Calculated properties

## bare Ru(0001), tetrakis(dimethylamido)hafnium adsorbed on a full inhibitor layer of butanoic acid (bound by nPrCOOH → C4H7O2* + ½ H2; 6.3 per nm²), 1.57 nm² cell
r²SCAN+rVV10 results
remark: not checked against measurements
adsorption energy of the intact molecule, negative when bound: -0.57 eV

## (001)-oriented polar orthorhombic Hf0.5Zr0.5O2 (space group Pca2_1) between short-circuited titanium-terminated TiN(111) electrodes, 8 cation planes thick, ordered alloy, rock-salt TiN strained to fit the film, abrupt single-domain model, polarization counted from cubic fluorite, polarized from bottom to top, with one O vacancy between cation planes 4 and 5 from the bottom, on a site that is fourfold in the bulk, one per 79 Å², neutral cell
r²SCAN+rVV10 results
remark: not checked against measurements; the film became distorted at an interface
uncorrected vacancy formation energy referenced to O2 at 0 K: 6.51 eV
electron donation from the defect to the bottom electrode (BE) atoms by Bader partitioning: -0.02
electrons transferred from defect to top-electrode atoms (Bader): -0.01

## elementary step H2O* → OH* + H* on the Si-terminated (011) surface of PtSi (axes b < a < c)
rev-vdW-DF2 results
remark: not checked against measurements
ΔE_rxn (species adsorbed separately): -1.58 eV

## F-decorated O vacancy near the interface of amorphous HfO2 on amorphous In2O3, 6.5 Å into the a-In2O3 from interface 1
r2SCAN results
remark: one site in one model; a lower structure may be missing; not checked against measurements
passivation reaction energy at the midgap Fermi level of amorphous In2O3, chemical potential set by F2 molecules (negative if exothermic): -3.98 eV
ΔE of the reaction defect + HF → passivated defect + 1/2 H2 at EF = midgap of amorphous In2O3 (ΔE < 0 exothermic): -1.16 eV

## hydroxylated α-Al2O3(0001), with 15.3 bridging OH per nm², Zn atom (bonded to 2 Cl, and to 2 O of the surface) of intact adsorbed ZnCl2, coverage 0.73 per nm²
r²SCAN ΔSCF on r²SCAN+rVV10 geometries results
remark: its lab check passed, but had no case like this; its calibration, in a metal, may not carry over
Zn 2p3/2 core-level binding energy (CLBE, from the surface's pre-adsorption vacuum level, aligned to one measured peak): 1026.22 eV

## amorphous oxide of In and Zn in the atomic ratio 1:2, In atom (neighbours O at 2.10, 2.16, 2.16, 2.22, 2.30 and 2.56 Å; nearest metal Zn at 3.06 Å; 4.36 Å from the defect) at interstitial H (charge 0; as H on metal; nearest metals Zn at 1.7 Å, In at 2.4 Å, Zn at 2.8 Å, In at 2.9 Å and Zn at 3.1 Å)
r2SCAN results
remark: a learned potential made the glass; the structure isn't a minimum in HSE06; this method's Ga and In couplings were 30 to 70% too small in two measured radicals; the isotropic part lacks core polarization; this form is never the stable one in HSE06
¹¹⁵In Fermi contact hyperfine coupling: -65.5 MHz
A_min(¹¹⁵In) (hyperfine principal value of smallest magnitude): -63.1 MHz
second-strongest principal hyperfine coupling to the indium-115 nucleus: -66.2 MHz
principal hyperfine parameter Aii of ¹¹⁵In (largest in magnitude): -67.1 MHz

## amorphous In-Ga oxide (In:Ga = 1:1), Ga atom (neighbours O at 1.89, 1.90, 1.92 and 2.05 Å; H at 1.71 Å; nearest metal Ga at 3.09 Å; 1.71 Å from the defect) at interstitial H (charge -1; as H on metal; nearest metals Ga at 1.7 Å, In at 2.0 Å, Ga at 3.3 Å, In at 3.3 Å and In at 3.4 Å)
LAK on r²SCAN geometries results
remark: such values missed their lab check; a learned potential made the glass; usually not the lowest form at this charge
NQCC C_Q for Ga-71: 17.9 MHz
electric field gradient asymmetry parameter: 0.63

## Mo adatom on Mo/Si-terminated A15 Mo3Si(100), without reconstruction, thermodynamically most stable termination
RPBE results
remark: the same calculation in r2SCAN missed its lab check on pure metals' adatoms
Em (faster of two perpendicular surface axes): 1.53 eV
activation energy of diffusion, formation plus migration (along the faster of two perpendicular surface axes, stoichiometric crystal at 300 °C): 2.80 eV
migration energy along the slower of two perpendicular surface directions: 1.61 eV
activation energy of diffusion, formation plus migration (along the slower of two perpendicular surface axes, stoichiometric crystal at 300 °C): 2.89 eV

## ZrSiO4 (space group I41/amd), vacancy of Si, charge -1, spin 1/2, about C1 symmetry, nucleus: O with 1 O at 1.31 Å and 2 Zr at 2.20 to 2.32 Å, 1.31 Å from the atom with the most spin
PBEsol on HSE06 geometries results
remark: the state is in doubt
isotropic hyperfine parameter a for ¹⁷O: -11.6 MHz
oxygen-17 anisotropic hyperfine constant b, defined by A∥ = a + 2b: -50.0 MHz
¹⁷O quadrupolar coupling constant CQ: -12.7 MHz
Voronoi spin population of the atom: 0.296 electrons

## isolated system of one neutral scandium atom and one neutral hafnium atom, collision: head-on, energy: CM frame, electronic state: lowest found
scalar-relativistic MP2 results
remark: not checked against measurements; lacks spin-orbit coupling, which matters here; far from CCSD(T), as second order isn't enough
distance of closest approach at 10 eV: 1.546 Å
distance of closest approach at 30 eV: 1.328 Å

## Mg-substituted polar orthorhombic ZrO2 with Mg on 9.38% of cation sites and 4.69% of the O sites vacant to compensate it, fully relaxed Zr29Mg3O61 supercell, one special quasi-random structure
HSE06 results
remark: not checked against measurements; a more distorted form of the stress-free polar phase is lower
VRH bulk modulus: 181 GPa
arithmetic mean of the Voigt and Reuss shear moduli: 84 GPa

## fully H-covered 4H-SiC(0001) with one adatom on each top Si site, reaction Si-H* + MoOCl4 → Si-Cl* + MoHOCl3, 0.98 nm² supercell
HSE06-D3(BJ)//r²SCAN+rVV10 with a ωB97M-V cluster correction results
remark: not checked against measurements; on the hexagonally stacked one of this polytype's two terraces
energy of the adsorbed products relative to the separated reactants: -1.25 eV
ΔE_rxn (separated reactants → separated products): -0.72 eV
ΔE_des (gaseous product): 0.53 eV

## an isolated pair of neutral Se and Rb atoms, lowest electronic state found, classical scattering by the repulsive part of the potential, by centre-of-mass energy
scalar-relativistic PBE0 results
remark: not checked against measurements
elastic momentum-transfer cross section Qm at 100 eV: 4.67 Å²
elastic momentum-transfer cross section Qm at 300 eV: 2.80 Å²
elastic momentum-transfer cross section Qm at 1000 eV: 1.47 Å²
elastic momentum-transfer cross section Qm at 3000 eV: 0.773 Å²

## interstitial Co in amorphous GeSe2, midgap Fermi level
HSE06 on r²SCAN geometries results
remark: not checked against measurements; a learned potential made the glass; the guest binds to a flaw of the glass in some cells; this method may prefer other sites
lowest-energy charge state: 0.00 e

## self-trapped holes (a peroxide at charge +2) in amorphous In-Ga-Zn oxide (In:Ga:Zn = 2:1:2), charge +2, as a peroxide ion, with O bonded to Zn at 2.03 Å, In at 2.28 Å, In at 2.40 Å, and O bonded to Zn at 2.03 Å, Zn at 2.11 Å, In at 2.14 Å
r2SCAN results
remark: a learned potential made the glass; the holes would rather be in the valence band
interatomic distance in the O–O bond: 1.532 Å
harmonic wavenumber of the highest localised defect vibration (host immobilised): 766 cm-1
average net Bader charge on that O: -0.72 e

## aqueous-phase splitting by the OH⁻ ion of the Al–N linkage in the [Al(OH)3–NH2]⁻ cluster representing AlN at high pH, reactants plus 3 explicit H2O, etchant conc. 1 M, hydrolysis route
r²SCAN-D4/SMD//B3LYP-D4 results
remark: this method missed its lab check; continuum solvation is poor at so high a charge; includes the metal's uptake of water; the metal may hold too few waters
Gibbs free energy of the reactant complex relative to the separated reactants at 25 °C: -16.4 kJ/mol
ΔG(separated reactants → TS) at 25 °C for Al–N rupture: -8.5 kJ/mol
ΔG of the product complex vs. separated reactants (25 °C): -36.3 kJ/mol